First-principles data

SevenNet-l3i5 (machine-learned potential) gives Zr4Al3C6 (No. 194) (at 10 gigapascals) a cell volume per atom of 12 Å^3/atom.